DFT results

crystal	case	functional	remark	shortest bond length Al-N (to the surface) [Å]	longest bond length Al-N (to the surface) [Å]	height above the adsorbate-free surface's top heavy atom [Å]
pristine β-Si₃N₄(0001)	Al atom (bonded to 3 N of the surface) of reacted AlMe2(OiPr) (split into Al (on N), 2 × CH3 (on Si) and C3H7O (on Si)), 0.67 nm⁻² coverage	r2SCAN+rVV10	the surface is metastable, as it has a lower form; other products may be lower	1.87	1.89	-0.2